DFT results

Within DFT-r2SCAN, Co2PtGa3 (P4/mmm) is found to have a density of electronic states g(E) within roughly 0.2 eV on either side of the Fermi level of 0.298 states/eV per atom.

Within BEEF-vdW, UCo2Ni2Pb (Imm2) is found to have a magnetization M of 0.0 Bohr magnetons per atom.